Calculated properties

WRh3 in P63/mmc; r2SCAN + Boltzmann transport (remark: this method missed its lab check); phonon-limited resistivity at 373 K (along a): 29.2 μΩ cm; phonon-limited resistivity at 373 K (along c): 24.0 μΩ cm; phonon-limited resistivity at 373 K (averaged over directions): 27.2 μΩ cm
Pt2CuIn in No. 123; RPBE + Boltzmann transport (remark: the same calculation in r2SCAN missed its lab check); phonon-limited resistivity at 373 K (along a): 14.0 μΩ cm; phonon-limited resistivity at 373 K (along c): 8.12 μΩ cm; phonon-limited resistivity at 373 K (averaged over directions): 11.3 μΩ cm
CaCu5-type YCu5 in No. 191; r2SCAN + Boltzmann transport (remark: this method missed its lab check); phonon-limited resistivity at 373 K (along a): 15.5 μΩ cm; phonon-limited resistivity at 373 K (along c): 7.08 μΩ cm; phonon-limited resistivity at 373 K (averaged over directions): 11.1 μΩ cm
Al4Ca in No. 139; r2SCAN + Boltzmann transport (remark: this method missed its lab check); phonon-limited resistivity at 373 K (along a): 23.4 μΩ cm; phonon-limited resistivity at 373 K (along c): 59.3 μΩ cm; phonon-limited resistivity at 373 K (averaged over directions): 29.3 μΩ cm
LaPt in No. 63; r2SCAN + Boltzmann transport (remark: this method missed its lab check); phonon-limited resistivity at 373 K (along a): 24.9 μΩ cm; phonon-limited resistivity at 373 K (along b): 32.4 μΩ cm; phonon-limited resistivity at 373 K (along c): 17.8 μΩ cm; phonon-limited resistivity at 373 K (averaged over directions): 23.6 μΩ cm
D022 Al3Hf, D0₂₂ phase; r2SCAN + Boltzmann transport (remark: this method missed its lab check); phonon-limited resistivity at 373 K (along a): 12.0 μΩ cm; phonon-limited resistivity at 373 K (along c): 13.0 μΩ cm; phonon-limited resistivity at 373 K (averaged over directions): 12.3 μΩ cm
Re2C in No. 194; r2SCAN + Boltzmann transport (remark: this method missed its lab check); phonon-limited resistivity at 373 K (along a): 14.9 μΩ cm; phonon-limited resistivity at 373 K (along c): 6.01 μΩ cm; phonon-limited resistivity at 373 K (averaged over directions): 9.98 μΩ cm
Os2Al3 in No. 139; PBEsol + Boltzmann transport (remark: the same calculation in r2SCAN missed its lab check); phonon-limited resistivity at 373 K (along a): 13.4 μΩ cm; phonon-limited resistivity at 373 K (along c): 55.2 μΩ cm; phonon-limited resistivity at 373 K (averaged over directions): 17.9 μΩ cm